{"formula": "amorphous indium-gallium oxide (1:1 In:Ga)", "case": "Ga atom (with a share of the trapped electrons; neighbours O at 1.89, 1.93 and 1.96 Å; nearest metal In at 2.77 Å; 1.69 Å from the defect) at an O vacancy holding one H (charge -1; as H on metal; the missing O was bonded to 3 In and 1 Ga; nearest metals Ga at 1.7 Å, In at 1.8 Å, In at 2.5 Å, Ga at 3.6 Å and Ga at 3.7 Å)", "xc": "r2SCAN", "remark": "not checked against measurements; a learned potential made the glass; metals trap two of the electrons, and in HSE06 such forms are almost never as stable as charge +1; without the cell's charged background, about 0.2 eV higher per unit of positive charge; with the core hole its sign may differ", "initial-state ΔBE(Ga 1s) vs. the Ga mean in the defect-free film [eV]": 0.06, "change in the atom's initial-state Ga 1s binding energy on introducing the defect [eV]": -0.24}
{"formula": "YNi₄Si", "sg": "Cmmm", "case": "r2SCAN cell and atomic positions, with b > a > c", "xc": "r²SCAN + SOC", "(ρ₀λ)_a, constant mean free path [×10⁻¹⁶ Ω m²]": 15.0, "ρ₀λ product along b (constant mean free path approximation) [×10⁻¹⁶ Ω m²]": 9.58, "product of bulk resistivity and electron mean free path for current along c, with constant mean free path [×10⁻¹⁶ Ω m²]": 10.4, "constant-mean-free-path ρλ (harmonic mean over the three principal axes) [×10⁻¹⁶ Ω m²]": 11.2}